Calculated properties

1. Fe8NiPd3 (110) (No. 123): r2SCAN surface formation energy 2.12 J/m2
2. YSF (P-6m2), (10-12) surface: r2SCAN (remark: may be polar) surface formation energy 0.92 J/m2
3. Be2GeS4 (112) (No. 82): r2SCAN surface formation energy 0.61 J/m2
4. CdBe5Se6 (40-1) (No. 4): r2SCAN surface formation energy 0.38 J/m2
5. Au3Ge5P6 (110) (No. 217): r2SCAN+rVV10 (remark: perhaps lowered by a distortion) surface formation energy 1.30 J/m2
6. ZnSb2 (310) (No. 61): r2SCAN surface formation energy 0.39 J/m2
7. PbSe4 (001) (No. 1): r2SCAN+rVV10 surface formation energy 0.15 J/m2
8. PbGdFeTiO6 (110) (No. 4): r2SCAN surface formation energy 1.01 J/m2
9. OsGaAl (Fdd2), (010) surface: r2SCAN surface formation energy 2.07 J/m2
10. MnFe6Co2 (C2/m), (421) surface: r2SCAN surface formation energy 2.41 J/m2
11. lead chlorobromide (100) (No. 62): r2SCAN surface formation energy 0.25 J/m2
12. LuCuZnAs2 (P2/m), (11-2) surface: r2SCAN surface formation energy 0.68 J/m2
13. nickel dioxide (100) (No. 227), without spin polarization: r2SCAN+U surface formation energy 1.59 J/m2
14. TiPtSi (F-43m), (331) surface: r2SCAN+rVV10 (remark: may be polar) surface formation energy 2.49 J/m2
15. Sc2OSe2 (403) (No. 12): r2SCAN+rVV10 surface formation energy 0.65 J/m2
16. Ba3Sc2IrO9 (01-11) (No. 164): r2SCAN (remark: may be polar) surface formation energy 1.20 J/m2